{"formula": "gaseous NHF2", "case": "name: difluoroamine", "xc": "ωB97M-V//ωB97X-D3(BJ)", "vertical ionization energy [eV]": 12.23}
{"formula": "gas-phase formation of Ga(C2H5)2(CH3O) and C2H6 from Ga(C2H5)3 and CH3OH by protonolysis", "xc": "PW6B95-D3(BJ)//ωB97X-D3(BJ)", "reaction enthalpy at 298 K [kJ/mol]": -96.7}
{"formula": "monoclinic HfO2", "sg": "P21/c", "case": "interstitial Fe, charge +1, spin 3/2, about Ci symmetry, nucleus: Hf with 7 O at 2.08 to 2.26 Å and 1 Fe at 2.48 Å, 2.48 Å from the atom with the most spin, mean of 2 alike", "xc": "PBEsol on HSE06 geometries", "remark": "hardly checked against measurements for such a metal; the isotropic part lacks core polarization", "isotropic ¹⁷⁷Hf hyperfine coupling a [MHz]": -4.72, "axial ¹⁷⁷Hf hyperfine coupling b (A∥ = a + 2b) [MHz]": -0.39}
{"formula": "gas-phase ion-pair dissociation e⁻ + SeF2 → SeF⁺ + F⁻ + e⁻", "xc": "CCSD(T)//ωB97X-D3(BJ)", "remark": "not checked against measurements", "thermochemical threshold energy at 0 K [eV]": 10.00}
{"formula": "NH3 on 1 ML OH-capped 4H-SiC(0001) (one OH atop each top Si)", "case": "molecularly adsorbed at 1.02 per nm²", "xc": "ωB97M-V//r²SCAN+rVV10", "remark": "not checked against measurements; an idealized termination", "adsorption energy (negative if bound) [eV]": -0.39}
{"formula": "quartz (SiO2)", "sg": "P3221", "case": "Si vacancy (V_Si), total magnetic moment 0 μB for q = -2 and 1 μB for q = -3", "xc": "r²SCAN", "remark": "a lower electronic state was found; an unsure charge correction; such energies were too low in their lab check", "vertical photoionization energy (electron release from charge -3) [eV]": 4.58, "vertical emission energy if radiative (hole capture at charge -3) [eV]": 2.02}
{"formula": "hydroxylated monoclinic ZrO2(-111), with 4.5 bridging OH per nm²", "case": "tetrakis(dimethylamido)hafnium adsorbed on a full inhibitor layer of ethanol (bound by EtOH + OH* → C2H5O* + H2O; 4.5 per nm²), less one molecule per cell,, 1.33 nm² cell, gas at 10 Pa", "xc": "transition-state theory on rev-vdW-DF2//r²SCAN+rVV10", "remark": "not checked against measurements; with estimated vibrations", "log10 of the equilibrium fractional coverage by the intact molecule, ignoring reactions (250 °C)": -11.2}
{"formula": "Te-doped polar orthorhombic HfO2 (Pca2₁) with Te on 12.5% of cation sites", "case": "cell and ions relaxed to zero stress, single Hf28Te4O64 SQS cell", "xc": "r²SCAN+rVV10", "mean Born effective charge of Te [e]": 5.54, "mean Born effective charge of Hf [e]": 5.27, "mean Born effective charge of O [e]": -2.65}
{"formula": "Cp adsorbed on Si-terminated C54-TiSi2(111)", "xc": "optB88-vdW//rev-vdW-DF2", "remark": "the same calculation in rev-vdW-DF2 missed its lab check; the surface itself rearranges", "formation energy (against CH4(g) and H2(g)) [eV]": 5.14}
{"formula": "Ge (Fd-3m) with N on 1.56% of the Ge sites (6.8×10²⁰ cm⁻³)", "case": "periodic array of neutral dopants, at the undoped r2SCAN lattice, no spin-orbit coupling, conduction band edge taken at L", "xc": "TASK on r²SCAN geometries", "remark": "not checked against measurements", "energy of the conduction valley at Γ relative to the band edge (undoped host) [eV]": -0.077, "energy of the conduction valley at 0.81 of the way from Γ to X relative to the band edge (undoped host) [eV]": 0.439}
{"formula": "bare W(110)", "case": "reaction [C2H5O]* + Mo(NtBu)2(NMe2)2 → NMe2* + [C2H5O]Mo(NtBu)2(NMe2) (Mo(NtBu)2(NMe2)2 = bis(tert-butylimido)bis(dimethylamido)molybdenum) at a full inhibitor layer of ethanol (bound by EtOH → C2H5O* + ½ H2; 6.7 per nm²), less one molecule per cell,, 1.48 nm² cell, gas at 10 Pa", "xc": "transition-state theory on rev-vdW-DF2//r²SCAN+rVV10", "remark": "not checked against measurements; a higher saddle may lie on the way; an inhibitor lifts off the surface, over an unknown barrier; an unconfirmed saddle; the reference layer relaxed to a lower form; the separated products may be too high; with estimated vibrations", "log10 of the net rate per site in s⁻¹, ignoring competing reactions (150 °C)": -37.7, "log10 of the net rate per site in s⁻¹, ignoring competing reactions (250 °C)": -31.8, "log10 of the net rate per site in s⁻¹, ignoring competing reactions (350 °C)": -27.7}
{"formula": "a-InGaZnO4 model prepared by cooling at 270 K/ps", "case": "O atom (bonded to 1 In and 2 Ga; 2.79 Å from the defect) at an O vacancy holding one H (charge +1; as H on metal; the missing O was bonded to 2 In and 1 Ga; nearest metals Ga at 1.9 Å, In at 2.1 Å, In at 2.5 Å, Ga at 3.5 Å and In at 3.5 Å)", "xc": "r²SCAN", "remark": "not checked against measurements; a learned potential made the glass; without the cell's charged background, about 0.2 eV higher per unit of positive charge; with the core hole its sign may differ", "initial-state O 1s binding-energy shift (relative to its element's mean in the defect-free film) [eV]": 0.91, "initial-state O 1s binding-energy shift (relative to the same atom without the defect) [eV]": 0.08}
{"formula": "bare Ru(0001) surface", "case": "bis(ethylcyclopentadienyl)ruthenium adsorbed on a full inhibitor layer of diethyl disulfide (bound by Et2S2 → 2 C2H5S*; 2.5 per nm²), in-plane cell area 1.57 nm²", "xc": "transition-state theory on optB88-vdW//r²SCAN+rVV10", "remark": "not checked against measurements; with estimated vibrations", "log10 of the rate constant of molecular desorption in s⁻¹ (150 °C)": 10.8, "log10 of the rate constant of molecular desorption in s⁻¹ (250 °C)": 12.3}
{"formula": "gaseous AlMe(iPr)", "case": "name: isopropyl(methyl)aluminium", "xc": "PBE0-D3(BJ)//ωB97X-D3(BJ)", "adiabatic ionization energy [eV]": 6.08}
{"formula": "the gas-phase dissociative ionization e⁻ + RhOI → RhO + I⁺ + 2 e⁻", "xc": "B2GP-PLYP-D3(BJ)//ωB97X-D3(BJ)", "remark": "not checked against measurements; includes a large, rough spin-orbit shift", "thermochemical threshold energy at 0 K [eV]": 12.68}
{"formula": "electron-induced ion-pair dissociation of gaseous N2H2 into NH⁺ and NH⁻", "case": "parent molecule: diazene", "xc": "PBE0-D3(BJ)//ωB97X-D3(BJ)", "remark": "not checked against measurements; a ground state's spin is unsure", "thermochemical threshold energy at 0 K [eV]": 18.54}